formula, case, method, remark, result
rutile TiO2 with 1 Mg for Ti and 2 F for O in 8 formula units, "lowest arrangement found, stress-free, space group C2/m", r2SCAN+rVV10, not checked against measurements, mean distance between titanium and its coordinating neighbours 1.940 Å; shortest Ti bond length 1.817 Å; effective coordination number of Ti 5.7; maximum Ti displacement from the ideal position 0.18 Å; mean distance between magnesium and its coordinating neighbours 2.014 Å; shortest Mg bond length 1.996 Å
anatase-type TiO2 with Ge occupying 6 of the Ti sites in 8 formula units, "single SQS, zero stress, space group C2/m", r2SCAN+rVV10, not checked against measurements, mean distance between titanium and its coordinating neighbours 1.936 Å; shortest Ti bond length 1.914 Å; effective coordination number of Ti 6; maximum Ti displacement from the ideal position 0.02 Å; mean distance between germanium and its coordinating neighbours 1.890 Å; shortest Ge bond length 1.872 Å
"(Nd, F) co-doped anatase TiO2 (1 Nd_Ti + 1 F_O in 8 f.u.)", "most stable configuration found, cell and ions fully relaxed, Cm symmetry", r2SCAN+rVV10, not checked against measurements; its symmetry isn't settled, mean distance between titanium and its coordinating neighbours 1.938 Å; shortest Ti bond length 1.835 Å; effective coordination number of Ti 5.8; maximum Ti displacement from the ideal position 0.32 Å; mean distance between neodymium and its coordinating neighbours 2.316 Å; shortest Nd bond length 2.220 Å
α-PbO2-type TiO2 with 1 Sc for Ti and 1 V for Ti in 8 formula units, "lowest arrangement found, stress-free, space group P1", r2SCAN+rVV10, not checked against measurements; the α-PbO2-type cell's phonons weren't tested, mean distance between titanium and its coordinating neighbours 1.936 Å; effective coordination number of Ti 5.4; mean distance between vanadium and its coordinating neighbours 1.790 Å; effective coordination number of V 4.4; mean distance between scandium and its coordinating neighbours 2.079 Å; effective coordination number of Sc 5.9